Computed values

r²SCAN+rVV10 predicts that La$_{4}$SbAs$_{3}$ (Pmmm) (remark: metallic, and in good metals electrons carry most of the heat) has a ratio of bulk to shear moduli (K/G) of 1.62, a longitudinal wave speed c$_{L}$ of 4.48 km s⁻¹, a shear sound velocity of 2.61 km s⁻¹, an average sound velocity of 2.89 km s⁻¹, a θ$_{D}$ of 275 K and a κ$_{L}$,min of 0.55 W m-1 K-1.